Ba2TiTaO6 in P4/mmm by PBE => enthalpy of formation -3.01 eV per atom
SnGeS2 in R-3m by PBE => enthalpy of formation -0.30 eV per atom
cadmium titanium oxide CdTiO$_3$ in Imma by SevenNet-l3i5 (machine-learned potential) => enthalpy of formation -2.22 eV per atom; vs observed: CdTiO3 (phase not stated): formation enthalpy -1231.8 kJ/mol, or -2.5535 eV/atom (298 K)
WZrTi2Si8 in Amm2 by PET-MAD-S 1.6 (machine-learned potential) => enthalpy of formation -0.42 eV per atom
hafnium vanadium nitride HfVN$_2$ in P$\bar{6}$m2 by PBE => enthalpy of formation -1.24 eV per atom
PtCu5 in C2/m by PBE (remark: doubtful: it includes the strain energy of another functional's geometry) => enthalpy of formation -0.05 eV per atom
In$_6$PAs$_4$Sb in R3 by LDA (remark: doubtful: it includes the strain energy of another functional's geometry) => enthalpy of formation -0.15 eV per atom
α-Ga$_2$O$_3$ in R$\bar{3}$c by revPBE (remark: doubtful: it includes the strain energy of another functional's geometry) => enthalpy of formation -1.62 eV per atom; vs observed: Ga2O3 (β, monoclinic, C2/m): formation enthalpy -1089.1 kJ/mol